Computed values

| Crystal | Space group | System | Functional | Remark | Result |
|---|---|---|---|---|---|
| Zr6VGa2 | P-62m, No. 189 | - | DFT-PBEsol | without LO-TO splitting | highest optical phonon frequency at Γ 240 cm-1 |
| Ag2CdGeS4 | Pmn21, No. 31 | Mo substituting for Ag (Mo_{Ag}), 1 out of 8 | vdW-DF-cx | doubtful: it includes the strain energy of another functional's geometry | substitution energy E_sub 1.98 eV |
| La6Pd13Zn4 | Im-3m, No. 229 | Pt substituting for Pd (Pt_{Pd}) (6-fold site), 1 out of 26 | DFT-r2SCAN | - | DOS near E_F (about ±0.4 eV) 0.383 states/eV per atom |
| MgCu4P2 | P42/mnm, No. 136 | - | MACE-MPA-0 (machine-learned potential) | - | formation enthalpy -0.21 eV atom⁻¹ |
| Sc2Pd2Sn | R-3m, No. 166 | - | DFT-PBEsol | - | formation enthalpy -0.87 eV atom⁻¹ |
| ScZrRuGa | P4mm | (110) surface, 4.6 Å film | DFT-r2SCAN | - | mean nearest-neighbor separation 2.689 Å; film thickness measured between the outermost atomic centers 2.365 Å; smallest interatomic separation 2.577 Å |
| La2Co4Ge3P | P4mm | K substituting for La (next to 8 Co, 6 Ge, 4 La and 4 P), 1 in 6 | DFT-PBEsol | - | lattice parameter a 3.958 Å; unit-cell parameter c 10.38 Å; average distance from the impurity site to the 22 nearest atoms 3.393 Å; lattice volume change on a per-atom basis 0.743 % |
| FeCoNi | P4/mmm | - | MEAM (force field) | - | lowest Γ-point phonon frequency excluding acoustic modes (imaginary reported as negative) 81.25 cm-1 |
| Chevrel-phase Mo6BiSe8 | - | S substituting for Se (S_{Se}) (4-fold site), 1 out of 16 | DFT-HSE06 | doubtful: it includes the strain energy of another functional's geometry | substitution energy E_sub -0.25 eV |
| TiNb5Mo6 | Immm, No. 71 | neutral Mo monovacancy (V_{Mo}) (next to 6 Nb and 2 Ti), pure-element reservoirs, 24-atom supercell | DFT-r2SCAN | - | E_f 2.90 eV |
| Ir5CuAl4 | P4/mmm, No. 123 | (110) surface plane, 8.4 Å thick layer | DFT-r2SCAN | - | DOS near E_F (about ±0.2 eV) 0.573 states/eV per atom |
| double perovskite Ca3ReO6 | - | Ta substituting for Re (Ta_{Re}), 1 out of 4 | DFT-r2SCAN | - | lattice parameter a 5.534 Å; unit-cell parameter b 5.815 Å; unit-cell parameter c 9.727 Å; average distance from the impurity site to the 6 nearest atoms 1.995 Å; lattice volume change on a per-atom basis 0.514 % |
| half-Heusler MnRhSb | - | (110) surface plane, 4.2 Å thick layer | DFT-r2SCAN | - | net magnetic moment μ 1.42 μB/atom |
| stishovite (SiO2) | - | Ir substituting for Si (Ir_{Si}), 1 out of 16 | DFT-HSE06 | - | lattice parameter a 4.202 Å; unit-cell parameter c 2.696 Å; average distance from the impurity site to the 6 nearest atoms 1.931 Å; lattice volume change on a per-atom basis 2.360 % |
| Au5Ni4 | I4/mmm, No. 139 | - | DFT-PBEsol | - | net magnetic moment μ 0.11 μB/atom |
| TiV4Cr | C2/m, No. 12 | (010) surface plane, 4.1 Å thick layer | DFT-HSE06 | - | DOS near E_F (about ±0.2 eV) 1.001 states/eV per atom |